Crystal; Space group; Case; Functional; Result
cubic BZO; Pm-3m; vacancy-mediated Ba self-diffusion, ion charge: 2, path: the easiest; HSE06 on a learned potential's paths; diffusion barrier 3.99 eV
(110)-oriented Be2SeS surface; I-42d; Be2SeS termination above Be2SeS; DFT (r2SCAN); "shift of the outer Be atoms toward the vacuum, relative to the slab midplane -0.40 angstrom; shift of the outer Se atoms toward the vacuum, relative to the slab midplane 0.16 angstrom; shift of the outer S atoms toward the vacuum, relative to the slab midplane 0.05 angstrom"
sodalite-type Mg4P6N12S; -; O_N center; r²SCAN with HSE06 band edges; "transition level (+/-) above E_v 4.07 eV; transition level (+/-) below E_c 2.29 eV"
EuMgSi; Pnma; neutral V_Si center, Si-rich; DFT (r2SCAN); defect formation enthalpy ΔH_f 2.18 eV